gaseous SnMe3(NSi2H6)⁻, doublet, anion of: (disilylamido)trimethyltin / ωB97X-D3(BJ) (remark: the ion is at best metastable) / maximum bond angle θ(C-Sn-N) 164 deg
gaseous SnMe3(NCO)⁻, doublet, anion of: (isocyanato)trimethyltin / ωB97X-D3(BJ) / maximum bond angle θ(C-Sn-N) 166 deg